- YZn3 (Pnma), r2SCAN structure, axes b < a < c: LAK + Boltzmann transport with a constant mean free path (remark: the same calculation in r2SCAN missed its lab check) 295 K ordinary Hall coeff. (low field, B along a, − for electrons, + for holes) 2.25 ×10⁻¹⁰ m³/C, ordinary RH (B ∥ b, B → 0, 295 K) 1.55 ×10⁻¹⁰ m³/C, RH (ordinary, B → 0, B ∥ c, T = 295 K, negative if electron-like) 6.00 ×10⁻¹⁰ m³/C, direction-averaged initial slope dρ_H/dB of the ordinary Hall resistivity at 295 K (negative if electron-like) 3.27 ×10⁻¹⁰ m³/C
- ReAl12 (No. 204), r2SCAN lattice parameters and atomic positions: PBEsol + Boltzmann transport with a constant relaxation time (remark: the same calculation in r2SCAN missed its lab check on Hall coefficients for a constant mean free path) ordinary Hall coefficient for ωcτ ≪ 1 at 295 K (RH < 0 for electrons) 7.88 ×10⁻¹⁰ m³/C
- NaSn5 (No. 113), r2SCAN lattice parameters and atomic positions: PBEsol + Boltzmann transport with a constant relaxation time (remark: the same calculation in r2SCAN missed its lab check on Hall coefficients for a constant mean free path; so anisotropic that a polycrystal's value can lie far from the mean) 295 K ordinary Hall coeff. (low field, B along a, − for electrons, + for holes) -5.01 ×10⁻¹⁰ m³/C, RH (ordinary, B → 0, B ∥ c, T = 295 K, negative if electron-like) 0.542 ×10⁻¹⁰ m³/C, direction-averaged initial slope dρ_H/dB of the ordinary Hall resistivity at 295 K (negative if electron-like) -3.16 ×10⁻¹⁰ m³/C
- La5Pb3P (P63/mcm), r2SCAN structure: PBEsol + Boltzmann transport with a constant relaxation time (remark: the same calculation in r2SCAN missed its lab check on Hall coefficients for a constant mean free path; its Fermi surface is small, so slight doping could change this greatly; the mean Hall coefficient's sign depends on the scattering that is assumed) 295 K ordinary Hall coeff. (low field, B along a, − for electrons, + for holes) 9.58 ×10⁻¹⁰ m³/C, RH (ordinary, B → 0, B ∥ c, T = 295 K, negative if electron-like) -258 ×10⁻¹⁰ m³/C, direction-averaged initial slope dρ_H/dB of the ordinary Hall resistivity at 295 K (negative if electron-like) -79.5 ×10⁻¹⁰ m³/C
- AuTlSb (No. 33), at the r2SCAN equilibrium geometry, lattice constants ordered c < a < b: r2SCAN + Boltzmann transport with a constant relaxation time (remark: this method missed its lab check on Hall coefficients for a constant mean free path; without dispersion, so weakly bound layers or chains may lie too far apart; so anisotropic that a polycrystal's value can lie far from the mean) 295 K ordinary Hall coeff. (low field, B along a, − for electrons, + for holes) 29.1 ×10⁻¹⁰ m³/C, ordinary RH (B ∥ b, B → 0, 295 K) 22.6 ×10⁻¹⁰ m³/C, RH (ordinary, B → 0, B ∥ c, T = 295 K, negative if electron-like) 21.9 ×10⁻¹⁰ m³/C, direction-averaged initial slope dρ_H/dB of the ordinary Hall resistivity at 295 K (negative if electron-like) 24.5 ×10⁻¹⁰ m³/C
- La3RuI3 (No. 11), r²SCAN meta-GGA geometry, axes labelled c, a, b from longest to shortest: PBEsol + Boltzmann transport with a constant relaxation time (remark: the same calculation in r2SCAN missed its lab check on Hall coefficients for a constant mean free path; without dispersion, so weakly bound layers or chains may lie too far apart; its Fermi surface is small, so slight doping could change this greatly; it has a gap, or nearly one, in some functional, so may be no metal; so anisotropic that a polycrystal's value can lie far from the mean) direction-averaged initial slope dρ_H/dB of the ordinary Hall resistivity at 295 K (negative if electron-like) 230 ×10⁻¹⁰ m³/C
- YCuAs2 (No. 129), r2SCAN lattice parameters and atomic positions: LAK + Boltzmann transport with a constant relaxation time (remark: the same calculation in r2SCAN missed its lab check on Hall coefficients for a constant mean free path; the mean Hall coefficient's sign depends on the scattering that is assumed; so anisotropic that a polycrystal's value can lie far from the mean; numerically unsure, as it hardly conducts in one direction) 295 K ordinary Hall coeff. (low field, B along a, − for electrons, + for holes) -8.32 ×10⁻¹⁰ m³/C, RH (ordinary, B → 0, B ∥ c, T = 295 K, negative if electron-like) 0.638 ×10⁻¹⁰ m³/C, direction-averaged initial slope dρ_H/dB of the ordinary Hall resistivity at 295 K (negative if electron-like) -5.34 ×10⁻¹⁰ m³/C
- Y2Mo3Si4 (P21/c), r2SCAN structure, axes c < a < b: r2SCAN + SOC + Boltzmann transport with a constant relaxation time (remark: the same calculation in r2SCAN missed its lab check on Hall coefficients for a constant mean free path) direction-averaged initial slope dρ_H/dB of the ordinary Hall resistivity at 295 K (negative if electron-like) -13.5 ×10⁻¹⁰ m³/C
- LaAl4 (I4/mmm), r2SCAN structure: r2SCAN + Boltzmann transport with a constant mean free path (remark: this method missed its lab check) 295 K ordinary Hall coeff. (low field, B along a, − for electrons, + for holes) 2.04 ×10⁻¹⁰ m³/C, RH (ordinary, B → 0, B ∥ c, T = 295 K, negative if electron-like) 4.18 ×10⁻¹⁰ m³/C, direction-averaged initial slope dρ_H/dB of the ordinary Hall resistivity at 295 K (negative if electron-like) 2.76 ×10⁻¹⁰ m³/C
- CrB-type yttrium monosilicide, at the r2SCAN equilibrium geometry, lattice constants ordered c < a < b: HSE06 + Boltzmann transport with a constant relaxation time (remark: the same calculation in r2SCAN missed its lab check on Hall coefficients for a constant mean free path; so anisotropic that a polycrystal's value can lie far from the mean) 295 K ordinary Hall coeff. (low field, B along a, − for electrons, + for holes) 0.874 ×10⁻¹⁰ m³/C, ordinary RH (B ∥ b, B → 0, 295 K) 6.78 ×10⁻¹⁰ m³/C, RH (ordinary, B → 0, B ∥ c, T = 295 K, negative if electron-like) 5.12 ×10⁻¹⁰ m³/C, direction-averaged initial slope dρ_H/dB of the ordinary Hall resistivity at 295 K (negative if electron-like) 4.26 ×10⁻¹⁰ m³/C
- Cr3Si-type triniobium aluminide, r2SCAN lattice parameters and atomic positions: PBEsol + Boltzmann transport with a constant relaxation time (remark: the same calculation in r2SCAN missed its lab check on Hall coefficients for a constant mean free path; the lattice has imaginary phonons at 295 K in one or more functionals) ordinary Hall coefficient for ωcτ ≪ 1 at 295 K (RH < 0 for electrons) -1.59 ×10⁻¹⁰ m³/C
- Hf5Pd9P7 (No. 38), at the r2SCAN equilibrium geometry, lattice constants ordered a < c < b: HSE06 + Boltzmann transport with a constant mean free path (remark: the same calculation in r2SCAN missed its lab check; so anisotropic that a polycrystal's value can lie far from the mean) 295 K ordinary Hall coeff. (low field, B along a, − for electrons, + for holes) -6.43 ×10⁻¹⁰ m³/C, ordinary RH (B ∥ b, B → 0, 295 K) 6.54 ×10⁻¹⁰ m³/C, RH (ordinary, B → 0, B ∥ c, T = 295 K, negative if electron-like) 1.50 ×10⁻¹⁰ m³/C, direction-averaged initial slope dρ_H/dB of the ordinary Hall resistivity at 295 K (negative if electron-like) 0.535 ×10⁻¹⁰ m³/C
- SrAuSi3 (No. 107), r2SCAN lattice parameters and atomic positions: r2SCAN + Boltzmann transport with a constant relaxation time (remark: this method missed its lab check on Hall coefficients for a constant mean free path; so anisotropic that a polycrystal's value can lie far from the mean) 295 K ordinary Hall coeff. (low field, B along a, − for electrons, + for holes) 5.74 ×10⁻¹⁰ m³/C, RH (ordinary, B → 0, B ∥ c, T = 295 K, negative if electron-like) 5.99 ×10⁻¹⁰ m³/C, direction-averaged initial slope dρ_H/dB of the ordinary Hall resistivity at 295 K (negative if electron-like) 5.83 ×10⁻¹⁰ m³/C
- TaRuP (No. 62), r²SCAN meta-GGA geometry, axes labelled c, a, b from longest to shortest: r2SCAN + Boltzmann transport with a constant relaxation time (remark: this method missed its lab check on Hall coefficients for a constant mean free path; a component's sign depends on the scattering that is assumed; so anisotropic that a polycrystal's value can lie far from the mean) 295 K ordinary Hall coeff. (low field, B along a, − for electrons, + for holes) -0.108 ×10⁻¹⁰ m³/C, ordinary RH (B ∥ b, B → 0, 295 K) -9.78 ×10⁻¹⁰ m³/C, RH (ordinary, B → 0, B ∥ c, T = 295 K, negative if electron-like) -13.6 ×10⁻¹⁰ m³/C, direction-averaged initial slope dρ_H/dB of the ordinary Hall resistivity at 295 K (negative if electron-like) -7.84 ×10⁻¹⁰ m³/C
- nickel digermanide (NiGe2) (No. 64), structure relaxed with r2SCAN, axes chosen so that a > b > c: LAK + Boltzmann transport with a constant relaxation time (remark: the same calculation in r2SCAN missed its lab check on Hall coefficients for a constant mean free path) 295 K ordinary Hall coeff. (low field, B along a, − for electrons, + for holes) 3.76 ×10⁻¹⁰ m³/C, ordinary RH (B ∥ b, B → 0, 295 K) -0.839 ×10⁻¹⁰ m³/C, RH (ordinary, B → 0, B ∥ c, T = 295 K, negative if electron-like) -1.71 ×10⁻¹⁰ m³/C, direction-averaged initial slope dρ_H/dB of the ordinary Hall resistivity at 295 K (negative if electron-like) 0.406 ×10⁻¹⁰ m³/C
- Pd8In2Se (No. 123), r2SCAN lattice parameters and atomic positions: LAK + Boltzmann transport with a constant relaxation time (remark: the same calculation in r2SCAN missed its lab check on Hall coefficients for a constant mean free path) 295 K ordinary Hall coeff. (low field, B along a, − for electrons, + for holes) 0.193 ×10⁻¹⁰ m³/C, RH (ordinary, B → 0, B ∥ c, T = 295 K, negative if electron-like) 1.22 ×10⁻¹⁰ m³/C, direction-averaged initial slope dρ_H/dB of the ordinary Hall resistivity at 295 K (negative if electron-like) 0.535 ×10⁻¹⁰ m³/C
- Zr5AlSn3 (No. 193), r2SCAN lattice parameters and atomic positions: PBEsol + Boltzmann transport with a constant relaxation time (remark: the same calculation in r2SCAN missed its lab check on Hall coefficients for a constant mean free path; so anisotropic that a polycrystal's value can lie far from the mean) 295 K ordinary Hall coeff. (low field, B along a, − for electrons, + for holes) -1.51 ×10⁻¹⁰ m³/C, RH (ordinary, B → 0, B ∥ c, T = 295 K, negative if electron-like) 12.8 ×10⁻¹⁰ m³/C, direction-averaged initial slope dρ_H/dB of the ordinary Hall resistivity at 295 K (negative if electron-like) 3.26 ×10⁻¹⁰ m³/C
- Rh2As (No. 225), r2SCAN lattice parameters and atomic positions: r2SCAN + SOC + Boltzmann transport with a constant relaxation time (remark: the same calculation in r2SCAN missed its lab check on Hall coefficients for a constant mean free path) ordinary Hall coefficient for ωcτ ≪ 1 at 295 K (RH < 0 for electrons) 2.20 ×10⁻¹⁰ m³/C
- HfOs2 (No. 194), r2SCAN lattice parameters and atomic positions: r2SCAN + Boltzmann transport with a constant relaxation time (remark: this method missed its lab check on Hall coefficients for a constant mean free path) 295 K ordinary Hall coeff. (low field, B along a, − for electrons, + for holes) 2.11 ×10⁻¹⁰ m³/C, RH (ordinary, B → 0, B ∥ c, T = 295 K, negative if electron-like) -8.69 ×10⁻¹⁰ m³/C, direction-averaged initial slope dρ_H/dB of the ordinary Hall resistivity at 295 K (negative if electron-like) -1.49 ×10⁻¹⁰ m³/C
- YOsB2 (Pnma), r2SCAN structure, axes b < a < c: r2SCAN + Boltzmann transport with a constant mean free path (remark: this method missed its lab check; a component's sign depends on the scattering that is assumed; the bands' parts of the mean Hall coefficient nearly cancel, so unequal scattering could change even its sign) 295 K ordinary Hall coeff. (low field, B along a, − for electrons, + for holes) -9.54 ×10⁻¹⁰ m³/C, ordinary RH (B ∥ b, B → 0, 295 K) 6.00 ×10⁻¹⁰ m³/C, RH (ordinary, B → 0, B ∥ c, T = 295 K, negative if electron-like) -0.787 ×10⁻¹⁰ m³/C, direction-averaged initial slope dρ_H/dB of the ordinary Hall resistivity at 295 K (negative if electron-like) -1.44 ×10⁻¹⁰ m³/C
- LaRh2Si2 (I4/mmm), r2SCAN structure: LAK + Boltzmann transport with a constant relaxation time (remark: the same calculation in r2SCAN missed its lab check on Hall coefficients for a constant mean free path; a component's sign depends on the scattering that is assumed) 295 K ordinary Hall coeff. (low field, B along a, − for electrons, + for holes) 5.75 ×10⁻¹⁰ m³/C, RH (ordinary, B → 0, B ∥ c, T = 295 K, negative if electron-like) 2.67 ×10⁻¹⁰ m³/C, direction-averaged initial slope dρ_H/dB of the ordinary Hall resistivity at 295 K (negative if electron-like) 4.72 ×10⁻¹⁰ m³/C
- Li2IrIn (No. 216), r2SCAN lattice parameters and atomic positions: r2SCAN + SOC + Boltzmann transport with a constant mean free path (remark: the same calculation in r2SCAN missed its lab check; the mean Hall coefficient's sign depends on the scattering that is assumed) ordinary Hall coefficient for ωcτ ≪ 1 at 295 K (RH < 0 for electrons) -0.571 ×10⁻¹⁰ m³/C
- BiReO4 (No. 63), at the r2SCAN equilibrium geometry, lattice constants ordered a < c < b: LAK + Boltzmann transport with a constant relaxation time (remark: the same calculation in r2SCAN missed its lab check on Hall coefficients for a constant mean free path; the mean Hall coefficient's sign depends on the scattering that is assumed; so anisotropic that a polycrystal's value can lie far from the mean; numerically unsure, as it hardly conducts in one direction) 295 K ordinary Hall coeff. (low field, B along a, − for electrons, + for holes) 1.98 ×10⁻¹⁰ m³/C, ordinary RH (B ∥ b, B → 0, 295 K) 0.293 ×10⁻¹⁰ m³/C, RH (ordinary, B → 0, B ∥ c, T = 295 K, negative if electron-like) -0.612 ×10⁻¹⁰ m³/C, direction-averaged initial slope dρ_H/dB of the ordinary Hall resistivity at 295 K (negative if electron-like) 0.553 ×10⁻¹⁰ m³/C
- LuPtIn (No. 189), r2SCAN lattice parameters and atomic positions: HSE06 + Boltzmann transport with a constant relaxation time (remark: the same calculation in r2SCAN missed its lab check on Hall coefficients for a constant mean free path; so anisotropic that a polycrystal's value can lie far from the mean) 295 K ordinary Hall coeff. (low field, B along a, − for electrons, + for holes) 2.27 ×10⁻¹⁰ m³/C, RH (ordinary, B → 0, B ∥ c, T = 295 K, negative if electron-like) 11.8 ×10⁻¹⁰ m³/C, direction-averaged initial slope dρ_H/dB of the ordinary Hall resistivity at 295 K (negative if electron-like) 5.45 ×10⁻¹⁰ m³/C
- YPdGa2 (No. 63), at the r2SCAN equilibrium geometry, lattice constants ordered a < c < b: HSE06 + Boltzmann transport with a constant relaxation time (remark: the same calculation in r2SCAN missed its lab check on Hall coefficients for a constant mean free path) 295 K ordinary Hall coeff. (low field, B along a, − for electrons, + for holes) 3.02 ×10⁻¹⁰ m³/C, ordinary RH (B ∥ b, B → 0, 295 K) 6.25 ×10⁻¹⁰ m³/C, RH (ordinary, B → 0, B ∥ c, T = 295 K, negative if electron-like) 4.50 ×10⁻¹⁰ m³/C, direction-averaged initial slope dρ_H/dB of the ordinary Hall resistivity at 295 K (negative if electron-like) 4.59 ×10⁻¹⁰ m³/C
- LaAuGe (No. 186), r2SCAN lattice parameters and atomic positions: LAK + Boltzmann transport with a constant mean free path (remark: the same calculation in r2SCAN missed its lab check; the mean Hall coefficient's sign depends on the scattering that is assumed; so anisotropic that a polycrystal's value can lie far from the mean) 295 K ordinary Hall coeff. (low field, B along a, − for electrons, + for holes) -15.7 ×10⁻¹⁰ m³/C, RH (ordinary, B → 0, B ∥ c, T = 295 K, negative if electron-like) -2.19 ×10⁻¹⁰ m³/C, direction-averaged initial slope dρ_H/dB of the ordinary Hall resistivity at 295 K (negative if electron-like) -11.2 ×10⁻¹⁰ m³/C
- BaCu8P4 (No. 87), r2SCAN lattice parameters and atomic positions: LAK + Boltzmann transport with a constant mean free path (remark: the same calculation in r2SCAN missed its lab check; so anisotropic that a polycrystal's value can lie far from the mean) 295 K ordinary Hall coeff. (low field, B along a, − for electrons, + for holes) 4.12 ×10⁻¹⁰ m³/C, RH (ordinary, B → 0, B ∥ c, T = 295 K, negative if electron-like) 3.27 ×10⁻¹⁰ m³/C, direction-averaged initial slope dρ_H/dB of the ordinary Hall resistivity at 295 K (negative if electron-like) 3.84 ×10⁻¹⁰ m³/C
- Sc3NiC4 (No. 71), crystal structure from r²SCAN, cell edges a, b, c in order of increasing length: LAK + Boltzmann transport with a constant relaxation time (remark: the same calculation in r2SCAN missed its lab check on Hall coefficients for a constant mean free path; the mean Hall coefficient's sign depends on the scattering that is assumed; so anisotropic that a polycrystal's value can lie far from the mean) 295 K ordinary Hall coeff. (low field, B along a, − for electrons, + for holes) 22.1 ×10⁻¹⁰ m³/C, ordinary RH (B ∥ b, B → 0, 295 K) 3.22 ×10⁻¹⁰ m³/C, RH (ordinary, B → 0, B ∥ c, T = 295 K, negative if electron-like) 8.02 ×10⁻¹⁰ m³/C, direction-averaged initial slope dρ_H/dB of the ordinary Hall resistivity at 295 K (negative if electron-like) 11.1 ×10⁻¹⁰ m³/C
- hafnium tin carbide MAX phase (No. 194), r2SCAN lattice parameters and atomic positions: HSE06 + Boltzmann transport with a constant mean free path (remark: the same calculation in r2SCAN missed its lab check) 295 K ordinary Hall coeff. (low field, B along a, − for electrons, + for holes) -1.47 ×10⁻¹⁰ m³/C, RH (ordinary, B → 0, B ∥ c, T = 295 K, negative if electron-like) -1.24 ×10⁻¹⁰ m³/C, direction-averaged initial slope dρ_H/dB of the ordinary Hall resistivity at 295 K (negative if electron-like) -1.40 ×10⁻¹⁰ m³/C
- Ta2Co (No. 140), r2SCAN lattice parameters and atomic positions: PBEsol + Boltzmann transport with a constant relaxation time (remark: the same calculation in r2SCAN missed its lab check on Hall coefficients for a constant mean free path) 295 K ordinary Hall coeff. (low field, B along a, − for electrons, + for holes) 2.94 ×10⁻¹⁰ m³/C, RH (ordinary, B → 0, B ∥ c, T = 295 K, negative if electron-like) -1.10 ×10⁻¹⁰ m³/C, direction-averaged initial slope dρ_H/dB of the ordinary Hall resistivity at 295 K (negative if electron-like) 1.59 ×10⁻¹⁰ m³/C
- VRh (No. 123), r2SCAN lattice parameters and atomic positions: PBEsol + Boltzmann transport with a constant relaxation time (remark: the same calculation in r2SCAN missed its lab check on Hall coefficients for a constant mean free path; the lattice has imaginary phonons at 295 K in one or more functionals) 295 K ordinary Hall coeff. (low field, B along a, − for electrons, + for holes) 1.48 ×10⁻¹⁰ m³/C, RH (ordinary, B → 0, B ∥ c, T = 295 K, negative if electron-like) 1.19 ×10⁻¹⁰ m³/C, direction-averaged initial slope dρ_H/dB of the ordinary Hall resistivity at 295 K (negative if electron-like) 1.38 ×10⁻¹⁰ m³/C
- LaNi2Si (R-3m), r2SCAN structure: r2SCAN + SOC + Boltzmann transport with a constant relaxation time (remark: the same calculation in r2SCAN missed its lab check on Hall coefficients for a constant mean free path; so anisotropic that a polycrystal's value can lie far from the mean) 295 K ordinary Hall coeff. (low field, B along a, − for electrons, + for holes) 1.76 ×10⁻¹⁰ m³/C, RH (ordinary, B → 0, B ∥ c, T = 295 K, negative if electron-like) 3.00 ×10⁻¹⁰ m³/C, direction-averaged initial slope dρ_H/dB of the ordinary Hall resistivity at 295 K (negative if electron-like) 2.17 ×10⁻¹⁰ m³/C